Calculated properties

Q: What does r²SCAN give for cubic NiSbV6 (space group #200)?
A: The magnetic ordering (Curie) temperature is 61 K, the magnetic transition temperature (MFA) is 89 K and the Curie-Weiss temperature θ_CW is 89 K.

Task: estimate the r²SCAN result for HfCr2Al5 (space group I4/mmm).
Answer: principal component of the electric field gradient at the hafnium site 0.15 ×10²¹ V/m², (V_xx − V_yy)/V_zz at the Hf site 0.00, Hf NQCC (absolute value) 12.1 MHz and Hf NQR frequency ν_NQR (highest line) 2.58 MHz